AlBO4V in Pnma, double counting: following, bands: r2scan, kelvin: 600 by r2SCAN+DMFT at 600 K, paramagnetic => largest long-time local moment (z component, paramagnetic DMFT) 2.96 μ_B
BaO3Tc in Pm-3m, double counting: following, bands: r2scan, kelvin: 600 by r2SCAN+DMFT at 600 K, paramagnetic => largest long-time local moment (z component, paramagnetic DMFT) 2.43 μ_B, largest DMFT instantaneous on-site magnetic moment (z component) 2.70 μ_B
Cu8GeO16Si3 in P-4m2, double counting: following, bands: r2scan, kelvin: 600 by r2SCAN+DMFT at 600 K, paramagnetic => largest long-time local moment (z component, paramagnetic DMFT) 0.87 μ_B, largest DMFT instantaneous on-site magnetic moment (z component) 0.94 μ_B
copper(II) metasilicate in P2_1/c, double counting: following, bands: r2scan, kelvin: 600 by r2SCAN+DMFT at 600 K with no U on the anions, paramagnetic => largest long-time local moment (z component, paramagnetic DMFT) 0.82 μ_B, largest DMFT instantaneous on-site magnetic moment (z component) 0.91 μ_B
Ga2V3S6 in P-3m1, double counting: following, kelvin: 600 by r2SCAN+DMFT at 600 K, paramagnetic => largest long-time local moment (z component, paramagnetic DMFT) 2.84 μ_B
CaFO4SiV in C2/c, double counting: following, bands: pbesol, kelvin: 600 by PBEsol+DMFT at 600 K, paramagnetic => largest long-time local moment (z component, paramagnetic DMFT) 1.98 μ_B, largest DMFT instantaneous on-site magnetic moment (z component) 2.14 μ_B
O4SiV2 in Fd-3m, double counting: following, bands: r2scan, kelvin: 600 by r2SCAN+DMFT at 600 K, paramagnetic => largest long-time local moment (z component, paramagnetic DMFT) 2.87 μ_B
Na2NiO4Sc in P-1, double counting: following, bands: r2scan, kelvin: 600 by r2SCAN+DMFT at 600 K, paramagnetic => largest long-time local moment (z component, paramagnetic DMFT) 1.00 μ_B, largest DMFT instantaneous on-site magnetic moment (z component) 1.33 μ_B